According to GGA-PBEsol, Al₄Cu₃Ti₇ (P4mm, no. 99) has a formation energy of -0.28 eV atom⁻¹. When ZnP2 (tetragonal, P41212) is measured, the formation enthalpy is -101.7 kJ/mol (298 K). At the PET-OMat-S (machine-learned potential) level, monoclinic ZnP₂ shows a formation energy of -0.26 eV atom⁻¹. According to GGA-PBEsol, Ga₂InB₂P₅ (R3m, no. 160) has a formation energy of -0.06 eV atom⁻¹. At the HSE level, Ni₂NbMn₅Ta₄ (C2/m, no. 12) shows a formation energy of 0.64 eV atom⁻¹. At the DFT-LDA level, an atomically thin sheet of ordered WS₁.₅Te₀.₅ (P2/m, no. 10) (1-layer) (remark: doubtful: it includes the strain energy of another functional's geometry) shows a formation energy of -0.75 eV atom⁻¹. At the HSE level, BaSr2FeO5 (Immm) (remark: doubtful: it includes the strain energy of another functional's geometry) shows a formation energy of -2.32 eV atom⁻¹. At the PET-MAD-S 1.6+D3(BJ) (machine-learned potential) level, Cs2SnCl6 (P-3m1) shows a formation energy of -1.85 eV atom⁻¹. At the r2SCAN+D3(BJ)+SOC level, Sn₃TaS₂Se₆ (P2/m, no. 10) shows a formation energy of -0.57 eV atom⁻¹. According to r²SCAN, Ni₂PdPt₃Fe₆ (P4/mmm, no. 123) has a formation energy of -0.20 eV atom⁻¹. According to rev-vdW-DF2, a sheet of LaFI2 (P63/mmc) (1 layer) has a formation energy of -2.69 eV atom⁻¹. At the MACE-MPA-0 (machine-learned potential) level, Hf3Pd5 (P4/mmm) shows a formation energy of -0.80 eV atom⁻¹. At the GGA-PBEsol level, BiInAg (F4̄3m, no. 216) shows a formation energy of 0.04 eV atom⁻¹.